DFT results

* t-zirconium dioxide, Mo interstitial, in the growth that favours it most: r2SCAN with HSE06 band edges (remark: further charges may be stable) formation energy with Fermi level at valence band top (charge +6) -13.13 eV, formation energy with Fermi level at valence band top (charge +5) -10.98 eV, formation energy with Fermi level at valence band top (charge +4) -8.40 eV, formation energy with Fermi level at valence band top (charge +3) -6.00 eV, formation energy with Fermi level at valence band top (charge +2) -3.35 eV
* paracostibite cobalt antimony sulfide, (001) surface plane, terminated by Sb over Co, from the bulk band edges: HSE06 hybrid DFT ionization energy 5.52 eV
* LaNiSb in P6_3/mmc, (10-12) surface plane, terminated by NiSb over 2 La: r2SCAN meta-GGA work function 3.09 eV
* orthorhombic BVO: r2SCAN meta-GGA energy above hull 8 meV/atom, cohesive energy 5.16 eV/atom, density 6.74 g/cm³, formation energy with spin-orbit coupling -2.018 eV/atom; vs measured: density = 6.57 g/cm³ (pucherite)
* Y2TeSe2 in Immm, N on Te's site: r2SCAN+rVV10 with HSE06 band edges (remark: further charges may be stable) emission width at 300 K (electron capture at charge 0) 0.34 eV
* (LuxHo1−x)2Ge2O7 (x = 0.25) in P4_12_12, disordered solid solution: HSE06 hybrid DFT (remark: 4f levels left out) calculated band gap 5.74 eV
* NaAlI4 in Pnma, (100) surface, ending in 2 I over Na: r2SCAN+rVV10 tensile surface stress averaged over directions 0.0 N/m
* BaCuScTe3 in Cmcm, (011) surface plane, terminated by Cu over 2 Te: r2SCAN+rVV10 surface energy 0.51 J/m2